DFT results

AgPd2AuF8 [P-1] / r²SCAN+rVV10 / first-neighbor distance r(Pd–F) 1.96 Å / first-neighbor distance r(Au–F) 2.12 Å / first-neighbor distance r(Ag–F) 2.15 Å